Ti5TaIr2 (P-4m2), Ru substituting for Ir, 1 in 8 by PBEsol → density of states within about 0.4 eV of the Fermi level 1.174 states/eV per atom
TaCoBa2O6 (No. 225), substitutional W impurity at the Ta site (WTa), substitution level 1/4 by MGGAC → density of states within about 0.4 eV of the Fermi level 0.289 states/eV per atom, spin polarisation near the Fermi level -90.36 %, net spin moment of the cell 15 μB, largest spin moment on one atom 3.120 μB